Simulation summary

Formula & Symmetry & System & Theory & Theoretical band gap [eV] \\
\hline
SrIn2P2(11-20) surface & R-3m & 8.2 Å slab & r²SCAN & 0.75 \\